Ta2CoNiSi2 (No. 160) by DFT (PBE) (remark: doubtful: it includes the strain energy of another functional's geometry) -> ΔHf -0.46 eV per atom
BaCa2Sn3O9 (No. 123) by DFT-LDA -> ΔHf -2.54 eV per atom
TaSiC2 (No. 156) by AM05 (remark: doubtful: it includes the strain energy of another functional's geometry) -> ΔHf 0.01 eV per atom
Sc3B5N8 (No. 156) by DFT-LDA (remark: doubtful: it includes the strain energy of another functional's geometry) -> ΔHf -0.79 eV per atom
BaAl2HfO6 (No. 44) by revPBE (remark: doubtful: it includes the strain energy of another functional's geometry) -> ΔHf -2.83 eV per atom
ThCu2Si2 (No. 129) by r2SCAN meta-GGA -> ΔHf -0.56 eV per atom
TiMoS4 (No. 187) by PBE+D3(BJ) -> ΔHf -1.13 eV per atom
Pb2AsTaO6 (No. 38) by DFT (PBE) (remark: doubtful: it includes the strain energy of another functional's geometry) -> ΔHf -1.66 eV per atom